According to r²SCAN+rVV10, La3MgBi5 (P63/mcm) has a cell volume per atom of 30.3 A^3/atom.
According to r²SCAN+rVV10, Zr3WN6 (Iba2) has a cell volume per atom of 12.6 A^3/atom.